Calculated properties

Task: estimate the r²SCAN+rVV10 result for SiCl4 adsorbed on bare α-quartz SiO2(0001), closed by siloxane bridges (coverage 0.70 per nm², intact).
Answer: surface distortion energy 0.00 eV, distortion energy of the adsorbate, E$_{dist}$,ads 0.00 eV, interaction energy of the strained adsorbate and surface in the distortion/interaction analysis -0.34 eV, adsorption energy contribution from nonlocal vdW correlation -0.25 eV, adsorption ΔZPE 0.01 eV and highest harmonic ν̃ of the adsorbate 614 cm^-1

Q: What does r²SCAN+rVV10 give for H$_2$S adsorbed on H-terminated Si(110), with one H on each top Si atom (molecular adsorption, coverage 0.80 nm⁻²)?
A: The surface distortion energy is 0.00 eV, the distortion energy of the adsorbate, E$_{dist}$,ads is 0.00 eV, the interaction energy of the strained adsorbate and surface in the distortion/interaction analysis is -0.15 eV, the adsorption energy contribution from nonlocal vdW correlation is -0.09 eV, the adsorption ΔZPE is 0.03 eV and the highest harmonic ν̃ of the adsorbate is 2703 cm^-1.

Task: estimate the r²SCAN+rVV10 result for SiH(NMe2)3 adsorbed on fluorinated monoclinic HfO2(-111), with 18.3 F per nm² (molecular adsorption, coverage 0.76 nm⁻²) (remark: the surface is metastable, as it has a lower form; a bond of the surface opens).
Answer: surface distortion energy 2.43 eV, distortion energy of the adsorbate, E$_{dist}$,ads 0.96 eV, interaction energy of the strained adsorbate and surface in the distortion/interaction analysis -5.01 eV and adsorption energy contribution from nonlocal vdW correlation -0.35 eV

Q: What does r²SCAN+rVV10 give for C$_2$H$_4$ adsorbed on hydroxylated α-Al$_2$O$_3$(0001) with 15.3 × 10¹⁴ bridging OH per cm² (molecular adsorption, coverage 0.73 nm⁻²)?
A: The surface distortion energy is 0.01 eV, the distortion energy of the adsorbate, E$_{dist}$,ads is 0.00 eV, the interaction energy of the strained adsorbate and surface in the distortion/interaction analysis is -0.33 eV, the adsorption energy contribution from nonlocal vdW correlation is -0.14 eV, the adsorption ΔZPE is 0.04 eV and the highest harmonic ν̃ of the adsorbate is 3204 cm^-1.